Calculated properties

Compound & System & Functional & Remark & Result \\
\hline
clean (111) surface of platinum & reaction C4H9S* + H2 → BuSH + H* at a full inhibitor layer of butanethiol (bound by BuSH → C4H9S* + ½ H2; 5.4 per nm²), A = 1.67 nm² per cell & optB88-vdW//r2SCAN+rVV10 & r2SCAN+rVV10 missed its lab check on layers' densities and losses; a lower path may exist; the reference surface relaxed to a lower form & activation barrier from the adsorbed state 0.88 eV; transition-state energy relative to the separated reactants 0.83 eV; maximum activation energy from any minimum along the reaction path 0.61 eV \\
amorphous HfO2 with 6.7 OH per nm² & reaction O-H* + Hf(NEtMe)4 → O-Hf(NEtMe)3* + HNEtMe (Hf(NEtMe)4 = tetrakis(ethylmethylamido)hafnium) at a full inhibitor layer of ethanol (bound by EtOH + OH* → C2H5O* + H2O; 5.9 per nm²), 1.19 nm² cell & ωB97M-V//r2SCAN+rVV10 & not checked against measurements; a lower path may exist; crowded by its periodic images; from a constrained structure, not a true saddle; one patch of a glass that a learned potential made & activation barrier from the adsorbed state 5.06 eV \\
Cu2O(100) with 5.6 bridging OH per nm² (a model of copper's native oxide), carrying the product of O-H* + Mo(NtBu)2(NMe2)2 → O-Mo(NtBu)2(NMe2)* + HNMe2 & reaction Mo(NtBu)2(NMe2)* + H2 → MoH(NtBu)(NHtBu)(NMe2)*, 1.43 nm² cell & optB88-vdW//r2SCAN+rVV10 & not checked against measurements; a higher saddle may lie on the way & activation barrier from the adsorbed state 0.92 eV; transition-state energy relative to the separated reactants 0.80 eV \\
amorphous SiO2 surface with a Si-CH3 density of 4.1 nm⁻² & reaction RuCp2 → Ru(C5H5)* + C5H5* (opening one of the surface's Si-O bonds; RuCp2 = bis(cyclopentadienyl)ruthenium), A = 1.45 nm² per cell & rev-vdW-DF2//r2SCAN+rVV10 & r2SCAN+rVV10 missed its lab check on barriers; may include the release of crowding strain; one patch of a glass that a learned potential made; the saddle may be that of another motion; the slab may have a lower form & activation barrier from the adsorbed state 4.55 eV; transition-state energy relative to the separated reactants 4.06 eV \\
amorphous Si3N4 with 4.3 NH2 and 4.3 NH per nm², carrying the product of N-H* + CoCp2 → N-Co(C5H5)* + CpH & reaction Co(C5H5)* + H2 → CoH* + CpH, 1.16 nm² cell & optB88-vdW//r2SCAN+rVV10 & not checked against measurements; a bond of the adsorbed molecule is much longer than in the gas; includes a rearrangement of the surface; its edge-sharing tetrahedra may be unusually reactive; one patch of a glass that a learned potential made; the precursor's own reaction is doubtful; the reference surface relaxed to a lower form; the slab has a lower form & activation barrier from the adsorbed state 0.67 eV \\
Si0.5Ge0.5(100), with OH on each dimer's Si and H on its Ge, on alternate sides of the row & reaction O-H* + MoCl5 → O-MoCl4* + HCl, 1.22 nm² cell & optB88-vdW//r2SCAN+rVV10 & r2SCAN+rVV10 missed its lab check on barriers; one random arrangement of the alloy & activation barrier from the adsorbed state 0.69 eV; transition-state energy relative to the separated reactants -1.00 eV \\
clean (111) surface of copper & reaction C8H20NSi* → CH2* + C7H18NSi* at a full inhibitor layer of butyl(dimethylamino)dimethylsilane (bound by SiMe2(nBu)(NMe2) → SiC8H20N* + ½ H2; 1.3 per nm²), A = 1.48 nm² per cell & RPBE//r2SCAN+rVV10 & r2SCAN+rVV10 missed its lab check on layers' densities and losses; an unconfirmed saddle; other bonds change too; the saddle may be that of another motion & activation energy 1.70 eV \\
Si(100)-(2×1), with one H on each dimer atom, carrying the product of Ru(PhEt)(Et-chd) → Ru(PhEt)* + Et-chd & reaction RuH(PhEt)* + H2 → RuH(H2)* + PhEt, A = 1.18 nm² per cell & r2SCAN+rVV10 & not checked against measurements; a lower path may exist; the precursor's own reaction is doubtful; the products lie above the transition state & activation barrier from the adsorbed state 1.28 eV; transition-state energy relative to the separated reactants 1.20 eV \\
non-crystalline Al2O3 with 7.2 surface OH groups per square nanometer & reaction ZnEt2 → ZnEt* + Et* (ZnEt2 = diethylzinc), A = 1.11 nm² per cell & optB88-vdW//r2SCAN+rVV10 & r2SCAN+rVV10 missed its lab check on barriers; an approximate top, which may be no true saddle; one patch of a glass that a learned potential made; other bonds change too; the slab has a lower form & activation barrier from the adsorbed state 1.23 eV; transition-state energy relative to the separated reactants 0.13 eV \\
AlN(0001), with NH2 on three in four of the top Al atoms and NH3 on the rest, carrying the product of Mo(cht)(CO)3 → Mo(cht)(CO)2* + CO & reaction Mo(cht)(CO)2* + H2 → Mo(cht)(CO)(H2)* + CO, A = 1.00 nm² per cell & optB88-vdW//r2SCAN+rVV10 & not checked against measurements; the ligand could probably leave far faster unaided; the polar slab has an unscreened field & activation barrier from the adsorbed state 1.95 eV; transition-state energy relative to the separated reactants 1.83 eV \\
Ge(100) (2×1) reconstructed surface with every dimer atom capped by one H & reaction Ge-H* + Ru(tmm)(CO)3 → Ge-Ru(CO)3(tmm·H)* (Ru(tmm)(CO)3 = tricarbonyl(trimethylenemethane)ruthenium), A = 1.28 nm² per cell & optB88-vdW//r2SCAN+rVV10 & r2SCAN+rVV10 missed its lab check on barriers & activation barrier from the adsorbed state 1.30 eV; transition-state energy relative to the separated reactants 0.78 eV \\
pristine tetragonal W2N(001) adopting the β-Mo2N structure & reaction Ru(EtCp)2 → C14H17Ru* + H* (by C-H scission, on the surface's metal atoms; Ru(EtCp)2 = bis(ethylcyclopentadienyl)ruthenium), A = 1.46 nm² per cell & r2SCAN+rVV10 & this method missed its lab check on barriers; crowded by its periodic images; the adsorbed molecule has a nearly broken bond; the slab has a lower form & activation barrier from the adsorbed state 0.20 eV \\
bare W(110) & reaction Ru(acac)3 → Ru(acac)2* + acac* (Ru(acac)3 = tris(acetylacetonato)ruthenium), 1.48 nm² cell & RPBE//r2SCAN+rVV10 & r2SCAN+rVV10 missed its lab check on barriers; a higher saddle may lie on the way; a lower path may exist; a structure isn't fully relaxed; crowded by its periodic images; the adsorbed molecule has a nearly broken bond & activation barrier from the adsorbed state 0.93 eV \\
clean NiAl(110) & reaction HfCp(NMe2)3 → Hf(NMe2)3* + C5H5* (HfCp(NMe2)3 = (cyclopentadienyl)tris(dimethylamido)hafnium), A = 0.92 nm² per cell & rev-vdW-DF2//r2SCAN+rVV10 & r2SCAN+rVV10 missed its lab check on barriers; a lower path may exist; crowded by its periodic images & activation barrier from the adsorbed state 1.95 eV; transition-state energy relative to the separated reactants 0.69 eV \\
clean TiN(100) & reaction C4H10O3P* + H2O → BuPO3H2 + OH* at a full inhibitor layer of butylphosphonic acid (bound by BuPO3H2 → PC4H10O3* + ½ H2; 5.6 per nm²), A = 1.78 nm² per cell & rev-vdW-DF2//r2SCAN+rVV10 & r2SCAN+rVV10 missed its lab check on layers' densities and losses; a higher saddle may lie on the way; its electronic state is in doubt & activation barrier from the adsorbed state 1.75 eV \\
fully OH-covered 4H-SiC(0001) with one OH on each top Si site & reaction O-H* + Ru(PhEt)(Et-chd) → O-Ru(Et-chd)(PhEt·H)* (Ru(PhEt)(Et-chd) = (1-ethyl-1,4-cyclohexadiene)(ethylbenzene)ruthenium), A = 0.98 nm² per cell & rev-vdW-DF2//r2SCAN+rVV10 & r2SCAN+rVV10 missed its lab check on barriers; a lower path may exist; crowded by its periodic images; on the hexagonally stacked one of this polytype's two terraces & activation barrier from the adsorbed state 2.28 eV; transition-state energy relative to the separated reactants 1.50 eV \\
Ru(0001) with 1 ML of H in fcc hollow sites & reaction Ru(tmm)(CO)3 → Ru(CO)3* + tmm* (Ru(tmm)(CO)3 = tricarbonyl(trimethylenemethane)ruthenium), A = 1.01 nm² per cell & optB88-vdW//r2SCAN+rVV10 & r2SCAN+rVV10 missed its lab check on barriers; the saddle may be that of another motion & activation barrier from the adsorbed state 1.65 eV; transition-state energy relative to the separated reactants 1.08 eV \\
bare C54 TiSi2(001) surface & reaction C4H9S* + H2O → BuSH + OH* at a full inhibitor layer of butanethiol (bound by BuSH → C4H9S* + H*; 5.1 per nm²), A = 1.57 nm² per cell & r2SCAN+rVV10 & this method missed its lab check on layers' densities and losses; a higher saddle may lie on the way; the slab has a lower form & activation barrier from the adsorbed state 0.47 eV; transition-state energy relative to the separated reactants 0.23 eV \\
non-crystalline Ta2O5 with 4.7 surface OH groups per square nanometer & reaction Mo(MeCp)(CO)2(NO) → Mo(CO)2(NO)* + MeCp* (Mo(MeCp)(CO)2(NO) = dicarbonyl(methylcyclopentadienyl)(nitrosyl)molybdenum), A = 1.27 nm² per cell & rev-vdW-DF2//r2SCAN+rVV10 & r2SCAN+rVV10 missed its lab check on barriers; one patch of a glass that a learned potential made; the saddle may be that of another motion; the slab has a lower form & activation barrier from the adsorbed state 1.94 eV; transition-state energy relative to the separated reactants 0.84 eV \\
hydroxylated monoclinic ZrO2(-111), with 4.5 bridging OH per nm², carrying the product of O-H* + MoOF4 → O-MoOF3* + HF & reaction MoOF3* + H2 → MoHOF2* + HF, 1.33 nm² cell & optB88-vdW//r2SCAN+rVV10 & not checked against measurements; includes a rearrangement of the surface; the saddle may be that of another motion & activation barrier from the adsorbed state 1.30 eV \\
clean (111) surface of rhodium & reaction [C4H9S]* + MoCl5 → Cl* + [C4H9S]MoCl4 at a full inhibitor layer of butanethiol (bound by BuSH → C4H9S* + ½ H2; 7.0 per nm²), A = 0.99 nm² per cell & optB88-vdW//r2SCAN+rVV10 & not checked against measurements; a surface atom is drawn up, over an unknown barrier; an inhibitor lifts off the surface, over an unknown barrier; from a constrained structure, not a true saddle; its electronic state is in doubt; r2SCAN+rVV10's magnetism here may be an artefact; the adsorbed precursor is ionized, so this holds only at about one per cell & activation barrier from the adsorbed state 3.68 eV \\
distorted cubic TaN(100), bare & reaction Hf(NEtMe)4 → C12H31HfN4* + H* (by C-H scission, with the H going to the surface's N; Hf(NEtMe)4 = tetrakis(ethylmethylamido)hafnium), A = 1.54 nm² per cell & RPBE//r2SCAN+rVV10 & r2SCAN+rVV10 missed its lab check on barriers; a structure isn't fully relaxed; its electronic state is in doubt; the ideal slab's distortion is peculiar to this cell & activation barrier from the adsorbed state 1.12 eV; transition-state energy relative to the separated reactants 1.54 eV \\
clean (0001) surface of cobalt & reaction C5H7O2* + H2O → Hacac + OH* at a full inhibitor layer of acetylacetone (enol) (bound by Hacac → C5H7O2* + ½ H2; 2.7 per nm²), A = 1.47 nm² per cell & optB88-vdW//r2SCAN+rVV10 & r2SCAN+rVV10 missed its lab check on layers' densities and losses; a higher saddle may lie on the way & activation barrier from the adsorbed state 0.80 eV; transition-state energy relative to the separated reactants 0.45 eV \\
model ruthenium native oxide, disordered RuO2 on Ru(0001), OH density 3.8 per nm² & reaction HfCp(OMe)3 → Hf(C5H5)(OMe)2* + OMe* (HfCp(OMe)3 = (cyclopentadienyl)trimethoxohafnium), A = 1.57 nm² per cell & rev-vdW-DF2//r2SCAN+rVV10 & r2SCAN+rVV10 missed its lab check on barriers; includes a change of the surface's moments; includes a rearrangement of the surface; its electronic state is in doubt; one patch of a glass that a learned potential made; the saddle may be that of another motion & activation barrier from the adsorbed state 1.53 eV \\